First-principles data

NiGe(BO3)2 in R-3 by r2SCAN+U → compression modulus 193 GPa
BaGeIrO6 in P-31c by HSE06 → theoretical E<sub>g</sub> 1.68 eV